First-principles data

Formula & Space group & System & Method & Volume per atom [Å³ per atom] \\
\hline
Y2CdP2Br2 & R3m & +0.75% biaxial strain in the (0001) plane & DFT (r2SCAN) & 29.7 \\
Tl2Pt10AsP & Pmmm, No. 47 & uniaxially strained by -0.8% along [100] & DFT (PBEsol) & 16.1 \\
SnSi2Ge3 & I-4m2 & - & GFN1-xTB (tight binding) & 24.5 \\
GeIn2Te4 & R-3m & - & PET-MAD-S 1.6 (machine-learned potential) & 29.8 \\
WMo3Te8 & Imm2 & -2.4% biaxial strain in the (010) plane & rVV10 & 25.7 \\
Ti3SrCa2O9 & Amm2, No. 38 & - & DFT (PBEsol) & 11.6 \\
CdNiPd2 & Pmm2, No. 25 & - & DFT (PBEsol) & 14.6 \\
Nb2CSb MAX phase & P63/mmc & - & DFT (PBEsol) & 15.5 \\